Computed values

Crystal & Method & Valence band offset ΔE_v (positive if lower in the substrate) [eV] & Conduction band offset ΔE_c (positive if lower in the substrate) [eV] \\
\hline
P63mc InN(0001)A on Fd-3m ZnAl2S4(111) & r2SCAN+rVV10 with HSE06 band edges & 0.0724 & -2.66 \\
P-3m1 Ge2As2Te5(0001) on P4/nmm LaOCl(001) & r2SCAN+rVV10 with HSE06 band edges & 3.38 & -1.77 \\
La4O4Se3(110) [Amm2] deposited on cadmium telluride (110) [F-43m] & r2SCAN+rVV10 with HSE06 band edges & -0.705 & 0.233 \\
P-3m1 HfS2(0001) on P-4m2 HgCdTe2(100) [zincblende (110)] & r2SCAN+rVV10 with HSE06 band edges & -1.52 & -0.108 \\
gallium selenide (0001) [P6_3/mmc] deposited on aluminum phosphide (110) [F-43m], lattice match 3 & r2SCAN+rVV10 with HSE06 band edges & 0.734 & 0.263 \\
silver thiophosphate (110) [Pmn2_1] deposited on RbYS2(10-11) [R-3m] & r2SCAN+rVV10 with HSE06 band edges & 0.763 & -0.162 \\
zinc indium telluride (100) [I-4] deposited on zinc telluride (110) [F-43m] & r2SCAN+rVV10 with HSE06 band edges & 0.0808 & -0.507 \\
thorium oxysulfide (001) [P4/nmm] deposited on aluminum arsenide (100) [F-43m] & r2SCAN+rVV10 with HSE06 band edges & -1.77 & -1.90 \\